r2SCAN+U run on monoclinic KLa2NiO5 (potassium lanthanum nickel oxide) in P21/c, monoclinic finished: formation energy = -2.6 eV/atom
r2SCAN+U run on orthorhombic NiSnO2(OH)2 in Fdd2, orthorhombic finished: calculated least direct gap = 2.74 eV
DFT-PBE run on Sc3TaCo4 in Im-3m finished: volume = 15 Å³/atom
r2SCAN+rVV10 run on PbCdSe2 in P3m1, no spin finished: density = 6.75 g/cm³, cohesive energy = 3.11 eV/atom